First-principles data

When ScAuP2Se6 (P-31c, trigonal) is calculated with MACE-MPA-0+D3(BJ) (machine-learned potential) (remark: without LO-TO splitting), the highest zone-center phonon frequency is 436 cm-1.
When V4Zn2O9 (P1, triclinic) is calculated with PBE+U, the net magnetic moment is 0.40 μB/atom.
We ran EAM (force field) on FePd4Ni4 (C2/m) (+1% biaxial strain in the (100) plane) and found that its volume is 13.1 Å³/atom.
We ran HSE06 on Sr4Al5Ga (Amm2) and found that its calculated band gap is 0.00 eV.
When Ir7Ge2Si2 (P3m1, trigonal) is calculated with vdW-DF-C09 (remark: doubtful: it includes the strain energy of another functional's geometry), the formation energy is -0.06 eV/atom.
We ran HSE06 on Cs2RbLaF6 (Fm-3m, cubic) (remark: doubtful) and found that its hole mass (harmonic mean over directions) is 1.916 m_e.
When copper(II) tantalate (P-42_1m, tetragonal) is calculated with SevenNet-l3i5 (machine-learned potential), the volume is 11.7 Å³/atom.
We ran r2SCAN+D3(BJ) on C7BrF4N (Pna21) and found that its mean electron effective mass is 3.15 m_e.
We ran HSE06 on wolframite-type gallium tantalate and found that its shortest distance from O to its first shell of neighbours is 1.897 Å and its longest distance from O to its first shell of neighbours is 2.117 Å.
We ran BLYP on IrCo4Al5 (P4/mmm, tetragonal) and found that its calculated band gap is 0.00 eV.
When MnNi5Al (P4/mmm, tetragonal) is calculated with r²SCAN (remark: not the ground state; doubtful), the shear modulus (Hill average) is 51.51 GPa, the Young's modulus (Hill average) is 139.1 GPa, the highest zone-centre vibration of the computed cell is 406.4 cm⁻¹, the Poisson's ratio (Hill average) is 0.350, the longitudinal speed of sound in a polycrystal is 5.498 km/s and the transverse speed of sound in a polycrystal is 2.642 km/s.
We ran r²SCAN on SbSO (I4/mmm) (at 4 GPa) and found that its volume is 16.6 Å³/atom.
We ran r²SCAN on gamma-Au9In4 (biaxial ε∥ = +1.5%, (001) plane) and found that its density is 14.89 g/cm³, its mean distance to the nearest neighbour is 2.821 Å, its shortest distance from In to its first shell of neighbours is 2.800 Å, its longest distance from In to its first shell of neighbours is 3.217 Å and its strain normal to the (001) plane is -1.703 %. As measured, unstrained Au9In4 (Al4Cu9 type, P-43m) has a density of 15.6 g/cm³.
When MgRuIn (Amm2, orthorhombic) (biaxial ε∥ = -3.6%, (001) plane) is calculated with OFR2 (remark: doubtful: the average over energy may be far from the value at the Fermi level itself, and can even change the other way), the density of states within about 0.2 eV of the Fermi level is 0.442 states/eV per atom.
When Co2Ni2GeSi (P4/mmm, tetragonal) (at the lattice parameters of Ni2Pd2GeSi) is calculated with PBEsol, the net magnetic moment is 0.11 μB/atom.
When MnPd2Ga (I4/mmm) is calculated with MACE-MPA-0 (machine-learned potential), the shear modulus (Hill average) is 43.88 GPa, the Young's modulus (Hill average) is 119.4 GPa, the elastic constant C11 is 189.1 GPa, the elastic constant C12 is 102.3 GPa, the elastic constant C13 is 135.4 GPa and the elastic constant C33 is 163.9 GPa.
We ran HSE06 on Ca3YNP2 (Immm) (+1.5% uniaxial strain along [001], other dimensions held) and found that its calculated smallest direct gap is 1.675 eV.
When RhCo5 (P-62m, hexagonal) is calculated with HSE06 (remark: doubtful: it includes the strain energy of another functional's geometry), the formation energy is 0.00 eV/atom.
When Mg2Ag3PdAl4 (P1, triclinic) is calculated with PBEsol, the density of states within about 0.2 eV of the Fermi level is 0.279 states/eV per atom.
When FeCoPd4Ni10 (C2/m, monoclinic) (uniaxial [010] strain of -1%) is calculated with BEEF-vdW, the density of states within about 0.4 eV of the Fermi level is 1.218 states/eV per atom, the spin polarisation near the Fermi level is -57.45 % and the largest spin moment on one atom is 2.739 μB.
When Ag4SnSiS2Te4 (Cm) is calculated with SevenNet-l3i5 (machine-learned potential) (remark: doubtful: it relaxed to a cell whose proportions differ from the given one's by over 8%), the volume is 28.9 Å³/atom.
We ran r²SCAN on MoCrSb4 (Cm) (-1.2% biaxial strain in the (001) plane) and found that its net magnetic moment is 0.00 μB/atom.
We ran rev-vdW-DF2 on Mg2ZnCdO4 (P-1, triclinic) and found that its mean electron effective mass is 0.24 m_e.
We ran PBEsol on ScB6As7 (R3, rhombohedral) (at the lattice parameters of AlB6As7) and found that its elastic constant C33 is 252.3 GPa, its elastic constant C44 is 34.18 GPa, its Poisson's ratio (Hill average) is 0.376, its longitudinal speed of sound in a polycrystal is 5.852 km/s, its transverse speed of sound in a polycrystal is 2.607 km/s and its elastic Debye temperature is 356.7 K.